{"compound": "Li2Co3NbO8", "space_group": "R-3m", "system": "-1% uniaxial strain along [1-100]", "method": "PET-MAD-S 1.6+D3(BJ) (machine-learned potential)", "E(ε) − E(0) [meV per atom]": 0.566, "uniaxial stress σ (positive in tension) [GPa]": -1.940}
{"compound": "Li2O", "space_group": "Fm-3m", "system": "+1% biaxial strain in the (111) plane", "method": "rigid-ion Morse (force field)", "E(ε) − E(0) [meV per atom]": 1.178, "direction-averaged in-plane stress σip (positive for tension) [GPa]": 2.262}
{"compound": "WMoS4", "system": "sheet, -1% uniaxial strain in its plane, at right angles to a shortest lattice vector", "method": "r2SCAN", "E(ε) − E(0) [meV per atom]": 1.346, "σ2D (uniaxial, tensile positive) [N/m]": -1.414}
{"compound": "SnSi5", "space_group": "P3m1, trigonal", "system": "+1.2% shear strain between [0001] and [11-20]", "method": "PET-MAD-S 1.6 (machine-learned potential)", "E(ε) − E(0) [meV per atom]": 0.358, "shearing stress [GPa]": 0.432}
{"compound": "antifluorite K2Te", "system": "+6.75% shear strain between [001] and [110]", "method": "PET-MAD-S 1.6+D3(BJ) (machine-learned potential)", "E(ε) − E(0) [meV per atom]": 3.982, "shearing stress [GPa]": 0.443}
{"compound": "TiMoN2O2", "space_group": "C2/m, monoclinic", "system": "+0.5% biaxial strain in the (010) plane", "method": "PET-OMat-S (machine-learned potential)", "E(ε) − E(0) [meV per atom]": 0.552, "direction-averaged in-plane stress σip (positive for tension) [GPa]": 1.327}
{"compound": "CsK2ScV2O8", "space_group": "P-3m1, trigonal", "system": "-3% uniaxial strain along [11-20], other dimensions held", "method": "PET-OMat-S+D3(BJ) (machine-learned potential)", "E(ε) − E(0) [meV per atom]": 6.041, "uniaxial stress σ (positive in tension) [GPa]": -4.103}
{"compound": "Ti4NbN5", "space_group": "I4/m, tetragonal", "system": "+3% biaxial strain in the (001) plane, other dimensions held", "method": "PET-OMat-S (machine-learned potential)", "E(ε) − E(0) [meV per atom]": 33.74, "direction-averaged in-plane stress σip (positive for tension) [GPa]": 16.59}
{"compound": "Nb6CN2", "space_group": "P-3m1, trigonal", "system": "-1% biaxial strain in the (0001) plane", "method": "MACE-MPA-0 (machine-learned potential)", "E(ε) − E(0) [meV per atom]": 3.422, "direction-averaged in-plane stress σip (positive for tension) [GPa]": -3.987}
{"compound": "GeSi3O8", "space_group": "P-4", "system": "+1% uniaxial strain along [100]", "method": "PBEsol", "E(ε) − E(0) [meV per atom]": 0.079, "uniaxial stress σ (positive in tension) [GPa]": 0.574}
{"compound": "Hg2STe", "space_group": "P-4m2, tetragonal", "system": "+0.5% uniaxial strain along [001]", "method": "PBEsol", "E(ε) − E(0) [meV per atom]": 0.057, "uniaxial stress σ (positive in tension) [GPa]": 0.119}
{"compound": "NiPtAg6Cu8", "space_group": "Pm", "system": "+2.4% biaxial strain in the (010) plane", "method": "PET-OMAD-S (machine-learned potential)", "E(ε) − E(0) [meV per atom]": 10.96, "direction-averaged in-plane stress σip (positive for tension) [GPa]": 5.251}
{"compound": "Cd2SeS", "space_group": "P-4m2, tetragonal", "system": "+1.5% biaxial strain in the (001) plane", "method": "PBE", "E(ε) − E(0) [meV per atom]": 1.571, "direction-averaged in-plane stress σip (positive for tension) [GPa]": 0.651}
{"compound": "HgZnTe2", "space_group": "P-4m2", "system": "-4.5% uniaxial strain along [001], other dimensions held", "method": "PBE", "E(ε) − E(0) [meV per atom]": 12.49, "uniaxial stress σ (positive in tension) [GPa]": -2.565}
{"compound": "stishovite (SiO2)", "space_group": "P42/mnm, tetragonal", "system": "+1.2% uniaxial strain along [110]", "method": "PBEsol", "E(ε) − E(0) [meV per atom]": 1.927, "uniaxial stress σ (positive in tension) [GPa]": 6.399}
{"compound": "TaWMo2P4", "space_group": "Cm, monoclinic", "system": "-2% biaxial strain in the (100) plane", "method": "SevenNet-0 (machine-learned potential)", "E(ε) − E(0) [meV per atom]": 13.42, "direction-averaged in-plane stress σip (positive for tension) [GPa]": -7.239}